Simulation summary

| formula | symmetry | method | B0 [GPa] | measured |
|---|---|---|---|---|
| Ti5Ru | P4/mmm | PET-OMat-S (machine-learned potential) | 120 | - |
| gamma-AlTi | P4/mmm | r2SCAN meta-GGA | 122 | AlTi (γ, P4/mmm): bulk modulus = 110 GPa (298 K) |
| Ag3Cl4Cu | I-42m | MACE-MPA-0 (machine-learned potential) | 35 | - |
| Ti3TaAl4 | C2 | MACE-MPA-0 (machine-learned potential) | 135 | - |
| KNbS3 | R-3 | DFT (PBEsol) | 27 | - |
| InTi | P4/mmm | r2SCAN meta-GGA | 107 | - |
| RhPTe | P213 | r2SCAN meta-GGA | 142 | - |
| LiP3Si2 | Imm2 | rev-vdW-DF2 | 66 | - |